Q: What does DFT (PBEsol) give for the neutral F self-interstitial in Ag<sub>5</sub>InF<sub>8</sub> [I-4] (cell size N<sub>atoms</sub> = 28)?
A: The net spin magnetization integrated over the cell is 0.961 μB and the maximum atom-resolved spin moment is 0.263 μB.

Q: What does hybrid DFT (HSE06) give for a neutral Li interstitial in Ba3Ti2MnO9 [P-3m1] (45-atom cell, from the pure elements) (remark: doubtful: it includes the strain energy of another functional's geometry)?
A: The formation energy E<sub>f</sub> is -0.86 eV.

Task: estimate the HISS result for a LaTaN<sub>2</sub>O(010) slab [Pbcm] (8.4 Å thick).
Answer: electron affinity (EA) 2.81 eV

Q: What does DFT (LDA) give for AlInN<sub>2</sub> [P4/mmm]?
A: The arithmetic mean of the Voigt and Reuss shear moduli is 147.7 GPa, the isotropic Young's modulus in the Voigt–Reuss–Hill (VRH) scheme is 362.1 GPa, the ν<sub>VRH</sub> is 0.225, the longitudinal sound velocity v<sub>l</sub> (polycrystalline) is 7.905 km/s, the transverse acoustic velocity v<sub>T</sub> in polycrystalline form is 4.707 km/s and the θ<sub>D</sub> from the mean sound velocity is 706.9 K.

Task: estimate the optPBE-vdW result for Sc<sub>4</sub>RuAg [P4/mmm].
Answer: mean density of states in a window of roughly ±0.4 eV centred on E<sub>F</sub> 1.248 states/eV per atom

Task: estimate the DFT (PBEsol) result for In8Sn3 [C2/m] (remark: without LO-TO splitting).
Answer: highest-frequency Γ mode without LO–TO splitting 105 cm⁻¹

Task: estimate the hybrid DFT (HSE06) result for the neutral Ru vacancy in LaRuIrP<sub>2</sub> [P4/nmm] (cell size N<sub>atoms</sub> = 30).
Answer: mean density of states in a window of roughly ±0.4 eV centred on E<sub>F</sub> 0.308 states/eV per atom

Q: What does DFT (r2SCAN) give for a WRu<sub>6</sub>Al<sub>5</sub>(010) slab [Cmmm] (6.3 Å thick)?
A: The mean NN distance is 2.562 Å, the slab thickness d between the centres of the outermost atoms is 4.263 Å and the shortest interatomic distance is 2.547 Å.

Q: What does MS0 give for an In<sub>4</sub>PAsSb<sub>2</sub>(11-20) slab [P3m1] (11.0 Å thick)?
A: The calculated band gap E<sub>g</sub> is 0.82 eV.

Task: estimate the hybrid DFT (HSE06) result for the (110) surface of Y5PdTe4 [I4/m] (13.4 Å film).
Answer: E<sub>vac</sub> − E<sub>F</sub> 3.29 eV

Q: What does hybrid DFT (HSE06) give for the neutral Sr vacancy (next to 12 Sr) in Sr<sub>3</sub>Ca<sub>5</sub> [R-3m] (Ca-rich limit, 32-atom supercell) (remark: doubtful: it includes the strain energy of another functional's geometry)?
A: The formation energy E<sub>f</sub> is 0.98 eV.

Q: What does vdW-DF-cx give for Rb<sub>2</sub>MgCl<sub>2</sub>Br<sub>2</sub> [I4/mmm]?
A: The conduction-band effective mass is 0.37 m₀.

Task: estimate the hybrid DFT (HSE06) result for Mg4Pt2PdIn [C2/m].
Answer: calculated band gap E<sub>g</sub> 0.00 eV

Task: estimate the DFT (r2SCAN) result for Pd<sub>6</sub>Sn<sub>2</sub>Si [P-62m].
Answer: enthalpy of formation -0.62 eV per atom

Task: estimate the DFT (PBEsol) result for CrIrAl2 [Fm-3m].
Answer: enthalpy of formation -0.51 eV per atom

Task: estimate the PET-OMat-S (machine-learned potential) result for NbIr3 [P63/mmc].
Answer: enthalpy of formation -0.61 eV per atom

Q: What does DFT (r2SCAN) give for a Ga-on-Cd substitution (site 2 of 2) in Sc<sub>3</sub>Cd<sub>2</sub>InO<sub>8</sub> [Cm] (dopant: Ga, 12.5%)?
A: The lattice parameter a is 18.38 Å, the lattice parameter b is 3.433 Å, the c lattice constant is 5.988 Å, the average distance from the dopant site to its 4 nearest neighbors is 1.874 Å and the atomic volume change ΔΩ/Ω<sub>0</sub> is -0.745 %.

Q: What does DFT (PBEsol) give for MgHgS<sub>2</sub> [Pmn2<sub>1</sub>] (remark: doubtful)?
A: The static dielectric constant κ is 12.1.

Task: estimate the TASK result for MnPd<sub>2</sub>O<sub>6</sub> [P-31m].
Answer: maximum atom-resolved spin moment 3.168 μB

Q: What does DFT (PBEsol) give for a Ga-on-Zn substitution (site 1 of 3) in Sr<sub>2</sub>Ag<sub>3</sub>Zn<sub>4</sub>Sn [C222] (1/12 substitution)?
A: The substitution energy E<sub>sub</sub> is -0.31 eV.

Q: What does hybrid DFT (HSE06) give for AlGaN<sub>2</sub> [P3m1]?
A: The calculated max. energy gap near E<sub>F</sub> is 4.227 eV and the calculated highest occupied to lowest unoccupied eigenvalue gap is 4.227 eV.

Task: estimate the DFT (PBEsol) result for Au<sub>2</sub>Cu<sub>2</sub>Sn [P4/mbm].
Answer: enthalpy of formation -0.04 eV per atom

Q: What does hybrid DFT (HSE06) give for a neutral H interstitial in In5AlAs3Sb3 [Pm] (24-atom cell)?
A: The calculated max. energy gap near E<sub>F</sub> is 0.511 eV and the calculated highest occupied to lowest unoccupied eigenvalue gap is 0.000 eV.

Task: estimate the DFT (r2SCAN) result for willemite-type Zn<sub>2</sub>GeO<sub>4</sub> (remark: doubtful).
Answer: hole conductivity effective mass (directional harmonic mean) 3.468 m₀